Computed values

| formula | case | theory | remark | result |
|---|---|---|---|---|
| Ag_5 on one layer of hexagonal BN (h-BN) | lowest-energy geometry found, no chemical reaction with the support | PBEsol | the same calculation in r2SCAN+rVV10 missed its lab check; the program warned about an electronic state | energy per atom to break the cluster up completely into isolated adatoms on the surface 1.39 eV; adatom detachment energy (one atom, final state an isolated adatom) 1.54 eV; E/atom above the bulk metal 1.57 eV; binding energy per atom relative to free atoms (positive = bound) 1.52 eV; binding energy relative to separate adsorbed clusters of 3 and 2 atoms (positive if bound) 1.61 eV |
| Ag_3/ZrN(100) (clean surface) | lowest-energy geometry found, no chemical reaction with the support | RPBE | the same calculation in r2SCAN+rVV10 missed its lab check | energy per atom to break the cluster up completely into isolated adatoms on the surface 0.00 eV; E/atom above the bulk metal 0.54 eV; binding energy per atom relative to free atoms (positive = bound) 1.47 eV |
| Mo_5 on clean α-Al2O3(0001) | lowest-energy geometry found, no chemical reaction with the support | rev-vdW-DF2 | the same calculation in r2SCAN+rVV10 missed its lab check; the program warned about an electronic state | energy per atom to break the cluster up completely into isolated adatoms on the surface 2.81 eV; adatom detachment energy (one atom, final state an isolated adatom) 3.59 eV; E/atom above the bulk metal 2.37 eV; binding energy per atom relative to free atoms (positive = bound) 4.39 eV; binding energy relative to separate adsorbed clusters of 3 and 2 atoms (positive if bound) 3.17 eV |
| a 2-atom Pd cluster on Ru(0001) | lowest form found, unreacted with the surface | r2SCAN+rVV10 | this method missed its lab check | energy per atom to break the cluster up completely into isolated adatoms on the surface 0.12 eV; adatom detachment energy (one atom, final state an isolated adatom) 0.23 eV; binding energy per atom relative to free atoms (positive = bound) 4.22 eV |
| Nb3/H-Si(111), with one H on every top Si atom | lowest energy found, reactions with the surface allowed | PBEsol | the same calculation in r2SCAN+rVV10 missed its lab check; it reacts with the surface, and a lower structure may well be missing | energy per atom to break the cluster up completely into isolated adatoms on the surface 1.52 eV; E/atom above the bulk metal 1.46 eV |
| Cu_6/SiO2(101) (α-cristobalite, 4.9 Si-H nm⁻²) | lowest-energy geometry found, no chemical reaction with the support | HSE06+D3(BJ)//r2SCAN+rVV10 | the same calculation in r2SCAN+rVV10 missed its lab check; rests on an intact structure that is metastable against reacting with the surface | energy per atom to break the cluster up completely into isolated adatoms on the surface 1.78 eV; binding energy per atom relative to free atoms (positive = bound) 1.93 eV; binding energy relative to separate adsorbed clusters of 4 and 2 atoms (positive if bound) 2.43 eV |
| Ti2 on S-deficient monolayer MoS2 (freestanding, one S vacancy per 16 top S sites) | lowest-energy geometry found, no chemical reaction with the support | rev-vdW-DF2 | the same calculation in r2SCAN+rVV10 missed its lab check; each separated part has a vacancy of its own; rests on an intact structure that is metastable against reacting with the surface; the flat form isn't level | energy per atom to break the cluster up completely into isolated adatoms on the surface -1.09 eV; adatom detachment energy (one atom, final state an isolated adatom) -2.18 eV |
| Mo_4 cluster on a 1T-SnS2 monolayer | lowest-energy geometry found, no chemical reaction with the support | rev-vdW-DF2 | the same calculation in r2SCAN+rVV10 missed its lab check; rests on an intact structure that is metastable against reacting with the surface; a cluster reacted with the surface in this method; the flat form isn't level | energy per atom to break the cluster up completely into isolated adatoms on the surface 0.24 eV; adatom detachment energy (one atom, final state an isolated adatom) 1.84 eV; E/atom above the bulk metal 1.62 eV; binding energy per atom relative to free atoms (positive = bound) 5.14 eV |
| Ru_5 cluster on the clean Ti-terminated TiN(111) surface | lowest-energy geometry found, no chemical reaction with the support | PBEsol | the same calculation in r2SCAN+rVV10 missed its lab check; includes a change of the slab's own moment; a much lower form may have been missed; a larger cell may hold a lower, longer shape; the program warned about an electronic state; the slab's magnetism may be an artefact | energy per atom to break the cluster up completely into isolated adatoms on the surface -0.03 eV; adatom detachment energy (one atom, final state an isolated adatom) -0.09 eV |
| a 4-atom Ta cluster on Ti(0001) | lowest form found, unreacted with the surface | RPBE | the same calculation in r2SCAN+rVV10 missed its lab check; the slab's magnetism may be an artefact | energy per atom to break the cluster up completely into isolated adatoms on the surface 1.02 eV; adatom detachment energy (one atom, final state an isolated adatom) 1.11 eV; E/atom above the bulk metal 0.93 eV; binding energy per atom relative to free atoms (positive = bound) 6.54 eV; binding energy relative to separate adsorbed clusters of 2 and 2 atoms (positive if bound) 2.21 eV |
| a 5-atom Mo cluster on bare CoSi2(111), ending in a Si-Co-Si trilayer | lowest form found, unreacted with the surface | r2SCAN+rVV10 | this method missed its lab check; a larger cell may hold a lower, longer shape; rests on an intact structure that is metastable against reacting with the surface | energy per atom to break the cluster up completely into isolated adatoms on the surface -0.94 eV; adatom detachment energy (one atom, final state an isolated adatom) -1.64 eV; E/atom above the bulk metal 0.92 eV; binding energy per atom relative to free atoms (positive = bound) 5.06 eV |
| Fe4/W(110) | lowest-energy geometry found, no chemical reaction with the support | RPBE | the same calculation in r2SCAN+rVV10 missed its lab check | energy per atom to break the cluster up completely into isolated adatoms on the surface 0.16 eV; adatom detachment energy (one atom, final state an isolated adatom) 0.34 eV; E/atom above the bulk metal 0.07 eV; binding energy per atom relative to free atoms (positive = bound) 4.20 eV; binding energy relative to separate adsorbed clusters of 2 and 2 atoms (positive if bound) 0.38 eV |
| tungsten cluster (n = 6) on a monolayer MoSe2 support | lowest-energy geometry found, no chemical reaction with the support | r2SCAN+rVV10 | this method missed its lab check; rests on an intact structure that is metastable against reacting with the surface | energy per atom to break the cluster up completely into isolated adatoms on the surface 3.36 eV; adatom detachment energy (one atom, final state an isolated adatom) 4.94 eV; binding energy relative to separate adsorbed clusters of 4 and 2 atoms (positive if bound) 6.52 eV; binding energy relative to separate adsorbed clusters of 3 and 3 atoms (positive if bound) 7.47 eV |
| molybdenum cluster (n = 5) on a monolayer WS2 support | lowest-energy geometry found, no chemical reaction with the support | r2SCAN+rVV10 | this method missed its lab check; rests on an intact structure that is metastable against reacting with the surface | energy per atom to break the cluster up completely into isolated adatoms on the surface 2.20 eV; adatom detachment energy (one atom, final state an isolated adatom) 3.18 eV; E/atom above the bulk metal 2.98 eV; binding energy per atom relative to free atoms (positive = bound) 3.01 eV; binding energy relative to separate adsorbed clusters of 3 and 2 atoms (positive if bound) 4.33 eV |
| Rh_4 cluster supported on bare rutile TiO2(110) | lowest-energy geometry found, no chemical reaction with the support | PBEsol | the same calculation in r2SCAN+rVV10 missed its lab check; depends on the slab's thickness | energy per atom to break the cluster up completely into isolated adatoms on the surface 1.18 eV; adatom detachment energy (one atom, final state an isolated adatom) 2.07 eV; E/atom above the bulk metal 2.30 eV; binding energy per atom relative to free atoms (positive = bound) 4.37 eV; binding energy relative to separate adsorbed clusters of 2 and 2 atoms (positive if bound) 1.41 eV |
| a 3-atom Ni cluster on bare β-Mo2N(001) | lowest form found, unreacted with the surface | RPBE | the same calculation in r2SCAN+rVV10 missed its lab check; rests on an intact structure that is metastable against reacting with the surface | energy per atom to break the cluster up completely into isolated adatoms on the surface 0.09 eV; adatom detachment energy (one atom, final state an isolated adatom) 0.57 eV; E/atom above the bulk metal 0.52 eV; binding energy per atom relative to free atoms (positive = bound) 3.61 eV |